Simulation summary

| Formula | Space group | System | Method | Result |
|---|---|---|---|---|
| MnFe3PtNi | Pmm2 | at 2.5 GPa | hybrid DFT (HSE06) | mean density of states in a window of roughly ±0.2 eV centred on E_F 0.285 states/eV per atom; spin polarization near E_F -31.48 %; largest on-site spin moment 3.689 Bohr magnetons |
| BaSrTi2Sn4O12 | I4mm | +2% (001) biaxial strain, out-of-plane dimension fixed | GW (G0W0 from HSE06) | calculated minimum direct band gap 3.497 eV |